DFT results

gaseous SeS2, name: selenium disulfide; PBE0-D3(BJ)//ωB97X-D3(BJ); vertical ionization potential 9.47 eV
gaseous MoF6, name: molybdenum hexafluoride; ωB97M-V//ωB97X-D3(BJ) (remark: not checked against measurements); vertical ionization potential 15.48 eV; adiabatic ionization energy 13.52 eV; vertical EA 3.69 eV; adiabatic electron affinity 4.24 eV; vertical detachment energy (VDE) of the anion 4.71 eV